Simulation summary

Crystal & Space group & Case & Theory & Remark & Result \\
\hline
LaCl3(10-10) & - & top La atom (originally bonded to 8 Cl) carrying 2 CH3 (the surface has 2 Cl fewer), 1.96 nm² cell & r2SCAN+rVV10 & - & Bader charge on La 2.10 e; total ligand charge by Bader partitioning -1.23 e; outward relaxation of the La atom -0.05 angstrom; minimum La-surface bond length 2.90 angstrom; remaining back-bond count of the La atom to the surface 6 \\
substitutional La on the Ru site in the Ru(0001)/amorphous SiO$_2$/Ru(0001) stack with 1.1 extra O atoms per nm² & - & 1.2 Å from the electrode's outer plane at interface 1, at a site bonded to 1 O + 9 Ru, 10.5×10¹³ per cm² & HSE06 hybrid DFT & one site in one model; the defect moves or rebonds away from this site; run without spin & net Bader charge of the La atom 1.67 e \\
hafnon (HfSiO$_4$) & - & La$_\text{Hf}$ defect & r2SCAN meta-GGA & this charge state isn't settled & Bader charge on La for defect charge state q = +1 2.21 e \\
rocksalt MgO & - & La$_\text{Mg}$ defect & r2SCAN meta-GGA & - & Bader charge on La for defect charge state q = +1 1.93 e \\
La on Mo's site in a stack of amorphous Al2O3 between Mo(110) electrodes & - & 0.8 Å from the electrode's outer plane at interface 1, at a site bonded to 3 Al + 10 Mo, 8.9×10¹³ per cm² & LAK & one site in one model; unstable Bader basins & net Bader charge of the La atom 0.95 e \\
LaF3(0001) & - & top La atom (originally bonded to 9 F) carrying 2 Cl (the surface has 2 F fewer), 1.33 nm² cell & r2SCAN+rVV10 & - & Bader charge on La 2.35 e; total ligand charge by Bader partitioning -1.48 e; outward relaxation of the La atom 0.02 angstrom; minimum La-surface bond length 2.41 angstrom; remaining back-bond count of the La atom to the surface 7 \\
zinc-blende GeSi & F-43m & La on Ge's site & r2SCAN meta-GGA & - & Bader charge on La for defect charge state q = +1 1.44 e; Bader charge on La for defect charge state q = 0 1.43 e; Bader charge on La for defect charge state q = -1 1.43 e \\
β-Ga2O3 & C2/m & La on Ga's site, on the 4i site with 6 O neighbours at a mean 2.00 Å & r2SCAN meta-GGA & - & Bader charge on La for defect charge state q = 0 2.13 e \\
cubic TiSrO$_3$ & - & La$_\text{Ti}$ defect & r2SCAN meta-GGA & - & Bader charge on La for defect charge state q = +1 2.04 e; Bader charge on La for defect charge state q = -1 2.04 e \\
inverse spinel SnZn$_2$O$_4$ & P4$_1$22 & La$_\text{Zn}$ defect, on the 4c site with 4 O neighbours at a mean 1.99 Å & r2SCAN meta-GGA & - & Bader charge on La for defect charge state q = +1 2.16 e \\
zinc-blende InSb & F-43m & La on In's site & r2SCAN+rVV10 & - & Bader charge on La for defect charge state q = 0 1.54 e \\